SnSiO4 [Cmmm] (-1.6% biaxial strain in the (100) plane) was studied in LDA, where its calculated Eg (direct) equals 2.665 eV.

Se2 Te3 Zn5 [I-4m2, tetragonal] was studied in r2SCAN, where its calculated Eg (direct) equals 1.406 eV.